formula & symmetry & system & method & Ag spin magnetic moment m$_s$ [μB] \\
\hline
Cs$_2$AgF$_4$ & Cmce & on the r2SCAN structure & r²SCAN with its own U and V & 0.57 \\